Calculated properties

r2SCAN+rVV10 predicts that monoclinic K4P4S12Si (C2/c) has an E_f of -0.8 eV per atom.